When orthorhombic Ba₂ZnS₃ (space group No. 62) is calculated with DFT-r2SCAN, the optical dielectric constant calculated with r2SCAN is 4.96.
When monoclinic AgC₆O₂N₂H₅S (space group No. 14) is calculated with r²SCAN+D4, the D_calc is 2.62 g/cm^3 and the energy relative to the most stable decomposition products is 278 meV/atom.
When rocksalt scandium mononitride is calculated with the study of doping limits (r²SCAN, against HSE06's band edges), the p-type dopability limit above the valence band edge is -0.39 eV, the E_CBM − E_pin for n-type doping is -2.50 eV and the lower of the n-type and p-type doping limits is -2.50 eV.
We ran DFT-r2SCAN on monoclinic SrZnAs₂O₇(1 0 4̄) surface (space group No. 14) and found that its surface energy per unit area is 0.64 J m⁻².
We ran HSE06, as a correction to r²SCAN+rVV10 on the (1 0 0) face of monoclinic NaTiO(AsO₄) (space group No. 14) and found that its HSE06 ionisation potential (IP) is 8.84 eV and its EA (HSE06) is 4.08 eV.
We ran r²SCAN+rVV10 on rhombohedral Sc₂SbTe (space group No. 166) and found that its shear modulus is 42 GPa and its Young's modulus E is 104 GPa.
When PaCoAs (space group P3m1) is calculated with DFT-r2SCAN, the D_calc is 11.42 g/cm^3, the energy relative to the most stable decomposition products is 12 meV/atom, the atomization energy per atom is 5.48 eV atom⁻¹ and the density of states at the Fermi level is 0.88 per eV per atom.
When hexagonal ScCuPb (space group No. 186) is calculated with DFT-r2SCAN, the V/N is 20.0 Å^3/atom.